HISS run on interstitial-type Ga defect near the boundary of non-crystalline Al₂O₃ on non-crystalline InGaZn₄O₇, 0.2 Å into the amorphous Al2O3 from interface 1, bonded to 4 O at charge +3, bonded to 3 O + 2 Zn at charge +1, Fermi level at the VBM of amorphous InGaZn4O7, against α-Ga (remark: one site in one model; not converged with the cell's size; a hybrid's energy for a metal is a doubtful reference; not checked against measurements) finished: formation energy of the defect with charge q = +2 = -4.48 eV
r2SCAN+rVV10//rev-vdW-DF2 run on Mo(C₆H₆)₂(g) + 24 H₂O(g) → Mo(s) + 12 CO₂(g) + 30 H₂(g) (remark: this method missed its lab check, putting depositions too far uphill) finished: reaction energy (electronic) = 11.90 eV, ΔG_rxn (200 °C, each gas at 1 bar) = -1.93 eV, ΔG_rxn (300 °C, each gas at 1 bar) = -3.73 eV, ΔG_rxn (400 °C, each gas at 1 bar) = -5.61 eV
PBEsol on HSE06 geometries run on wurtzite AlN in P63mc, B on Al's site next to interstitial H, charge 0, spin 1/2, about Cs symmetry, nucleus: Al with 4 N at 1.88 to 1.92 Å and 1 B at 2.46 Å, 2.46 Å from the atom with the most spin, mean of 2 alike (remark: this charge is never the stable one) finished: aluminum-27 nuclear quadrupole coupling eQV_zz/h = -2.14 MHz, N↑ − N↓ in the atom's Voronoi cell = 0.059 electrons
rev-vdW-DF2 run on bare WC(0001), ending in W, ordered monolayer of the amine C12H27N (R-NH2 → RNH2*, R = dodecyl), areal density 3.9 nm⁻², 2-molecule supercell (remark: this kind of calculation missed its lab check; such tilts were far too large) finished: average chain tilt angle with respect to the surface normal = 47 degrees
HSE06 run on Ge dangling bond back-bonded to three Ge atoms near the GeO₂/Ge(001) interface, 1.5 Å into the Ge from interface 2, total charge 0, reaction: Ge• + HF → Ge-F + H (remark: one path at one site in one model; the released atom ends up bonded, not free; not checked against measurements) finished: E_a,fwd = 1.63 eV, reverse activation energy = 0.47 eV, reaction energy = 1.16 eV
r2SCAN+rVV10 with HSE06 band edges run on gallium aluminum antimonide (GaAlSb₂) in P4̄m2, barium-for-aluminum substitution (Ba_Al), alloy with an ordered atomic arrangement (remark: spin-orbit coupling matters here, and is left out; this method missed its lab check) finished: charge-state transition level (0/-) referenced to the VBM = 0.52 eV, charge-state transition level (0/-) under the CBM = 0.57 eV
r2SCAN molecular dynamics run on molybdenum sulfide (MoS₂), struck Mo lattice atom, 2H polytype, coordinated by 6 S, 150-atom supercell, T = 0 K, r2SCAN+rVV10 lattice parameters, recoil direction about 3° from [1̄010] and 38° from the direction to a bonded neighbor, impact parameter 1.5 Å with the S atom 1.9 Å ahead (remark: not checked against measurements; may depend on what counts as a vacant site) finished: minimum recoil energy to create a vacancy–interstitial pair of either the recoiling atom or another atom = 49.1 eV
r2SCAN run on TiAl3 in I4/mmm, Ar migration by the interstitial mechanism, at rest Ar takes a site of Al and pushes that atom out, at the highest saddle for diffusion in three dimensions, Ar next to 3 Al and 2 Ti, host Al displaced off the lattice sites finished: closest Ar-Al contact = 2.17 Å, closest Ar-Ti contact = 2.33 Å, Ar–vacancy distance (vacancy on the nearest ideal Al site) = 1.22 Å, jump length λ of the argon atom = 1.31 Å
TASK on r2SCAN geometries run on wurtzite-phase CdS (P6_3mc) with an Cl concentration of 2.8×10²⁰ cm⁻³ (1.39% of the S sites), non-SOC calculation, ordered array of charge-neutral dopants, undoped r2SCAN+rVV10 cell parameters (remark: the same calculation in HSE06 missed its lab check) finished: Fermi level position with respect to the valence band edge (E_F − E_v) = 3.320 eV, optical band gap widening = 0.627 eV, m*_opt (electrons) = 0.334 m_0, ħω_p = 1.07 eV
r2SCAN ΔSCF on HSE06 geometries run on Si(001) with an overlayer of Si₄O₅N₂, Si atom (bonded to 2 O at 1.63 Å, 1 N at 1.71 Å and 1 S at 2.10 Å; bonded to the added S; 2.7 Å into the amorphous Si4O5N2 from the interface) at an N dangling bond (backed by two Si) with S in place of the N (charge 0; 4.0 Å into the amorphous Si4O5N2 from the interface) in a stack (remark: atoms' shifts narrowly missed their lab check; one small model of the interface; the frozen core made Si's shifts 12% too large in test molecules) finished: XPS binding-energy shift of Si 2p from the same atom's defect-free value = 0.02 eV
rev-vdW-DF2 run on Al(CH₃)₂Cl adsorbed on Al/Cu-terminated θ-CuAl₂ (101) slab finished: nearest-neighbour Al_ads–Cu_surf distance = 2.49 Å, shortest Al(adsorbate)–Al(surface) bond length = 3.09 Å, nearest-neighbour Cl_ads–Al_surf distance = 2.26 Å, Al-C bond length of the adsorbed species = 1.97 Å, Al-Cl bond length of the adsorbed species = 2.52 Å
HSE06 run on o-HfO₂ in Pca2₁, aluminum–silicon defect pair (Al_Hf–Si_Hf), most stable geometry for each charge state (remark: not checked against measurements) finished: ΔE_form at ε_vol = -1.5% (hydrostatic), q = -3, E_F at VBM = 178 meV, ΔE_form at ε_vol = +1.5% (hydrostatic), q = -3, E_F at VBM = -197 meV, formation enthalpy change of the defect in charge state -3 with -2% equibiaxial strain in the (001) plane, Fermi energy at the valence-band edge = 347 meV, formation enthalpy change of the defect in charge state -3 with +2% equibiaxial strain in the (001) plane, Fermi energy at the valence-band edge = -676 meV, formation energy change ΔE_form at the VBM for defect charge -3 (uniaxial stress ∥ [100], -1% strain) = 6 meV, formation energy change ΔE_form at the VBM for defect charge -3 (uniaxial stress ∥ [100], +1% strain) = -36 meV